Calculated properties

An atomically thin sheet of TiPt2S2Se4 was studied in GGA-PBE (remark: doubtful), where its electron affinity χ equals 4.83 eV.
Within DFT-LDA, an atomically thin sheet of BiSbTe3 (R-3m) (1L) is found to have an electron affinity χ of 4.48 eV.
Within HSE06+D3(BJ), an atomically thin sheet of AsI3 (arsenic(III) iodide) (P-31m) (2L) is found to have an electron affinity χ of 3.90 eV.
An atomically thin sheet of Hf3SSe5 (Cm) (1L) was studied in PBE+D3(BJ), where its electron affinity χ equals 4.97 eV.
A (110) slab of half-Heusler LuPtBi (F-43m) (film thickness 9.4 Å) was studied in GGA-PBE, where its electron affinity χ equals 3.65 eV.
A (110) slab of Na2HgO2 (I4/mmm) (film thickness 9.8 Å) was studied in HSE06@PBE, where its electron affinity χ equals 2.80 eV.
Within HSE06@PBE, a (11-20) slab of MgSiN2 (magnesium silicon nitride) (P3m1) (film thickness 6.2 Å) is found to have an electron affinity χ of 2.67 eV.
A (11-20) slab of wurtzite beryllium telluride (film thickness 4.0 Å) was studied in HSE, where its electron affinity χ equals 2.72 eV.
Within GGA-PBEsol, an atomically thin sheet of SnGeH (Br substituted for the outermost H atoms) (remark: doubtful: the k-points may have missed a band edge, or a crossing of bands) is found to have an electron affinity χ of 5.75 eV.
Within GGA-PBE, the (11-20) surface of Pb5SeTe4 (R-3m) (9.0 Å film) is found to have an electron affinity χ of 3.69 eV.
An atomically thin sheet of ordered Mg0.5Cd0.5Cl2 (C2/m) (2L) was studied in PBE+D3(BJ), where its electron affinity χ equals 3.77 eV.
The (110) surface of 3C-SiC (F-43m) (15.5 Å film, hydrogen-capped) was studied in GGA-PBE, where its electron affinity χ equals 3.37 eV.
An atomically thin sheet of HfPtS2Se2 (Pm) (1L) was studied in optB88-vdW (remark: doubtful), where its electron affinity χ equals 5.34 eV.
The (110) surface of diamond-cubic Ge (Fd-3m) (10.2 Å film, hydrogen-capped) was studied in GGA-PBE, where its electron affinity χ equals 3.79 eV.
Within GGA-PBEsol, a (10-10) slab of RbZnBr3 (P63/mmc) (film thickness 12.7 Å) is found to have an electron affinity χ of 2.45 eV.
An atomically thin sheet of ordered Sn0.5Ge0.5Se (P21/m) (4L) was studied in HSE06@PBE, where its electron affinity χ equals 3.89 eV.
A (001) slab of B1 ytterbium monotelluride (film thickness 12.5 Å) was studied in r²SCAN (remark: 4f levels left out), where its electron affinity χ equals 2.91 eV.
A (11-20) slab of Al2CS (P3m1) (film thickness 6.9 Å) was studied in GGA-PBEsol, where its electron affinity χ equals 3.41 eV.
A Vac_Se^× center (site 2 of 3) in a sheet of Bi2Sb2Se3Te3 (supercell of 20 atoms) was studied in HSE03 (remark: doubtful), where its electron affinity χ equals 4.56 eV.
A (010) slab of Ga2AlP3 (Imm2) (film thickness 11.7 Å) was studied in DFT-LDA, where its electron affinity χ equals 4.56 eV.
A (110) slab of antifluorite sodium selenide (film thickness 4.8 Å) was studied in HSE06@PBE, where its electron affinity χ equals 2.10 eV.
The (111) surface of antifluorite Mg2Ge (Fm-3m) (14.8 Å film) was studied in PW91, where its electron affinity χ equals 2.85 eV.
A (110) slab of GaNbO4 (gallium niobate) (C2/m) (film thickness 10.8 Å) was studied in GGA-PBE, where its electron affinity χ equals 3.89 eV.
Within DFT-LDA, the (001) surface of HfOS (P213) (5.6 Å film) is found to have an electron affinity χ of 3.55 eV.